DFT results

Formula  Case  Theory  Remark  Binding energy (positive if they attract) (Ba_Hf(0) + Sr_Hf(0) → Ba_Hf–Sr_Hf(0)) [eV]
baddeleyite-type HfO₂  (Sr_Hf + Ba_Hf) complex  HSE  the host may rearrange around Ba_Hf–Sr_Hf(0); the host may rearrange around Ba_Hf(0); the host may rearrange around Sr_Hf(0)  1.79